First-principles data

formula; space group; system; method; result
C10H6As4Se4; Fmmm, no. 69; -; r2SCAN+D3(BJ)-ATM; volume 17.5 Å³/atom
Co2PtNiN; P4/mmm, no. 123; at 10 GPa; GGA-PBEsol; net magnetic moment 0.74 μB/atom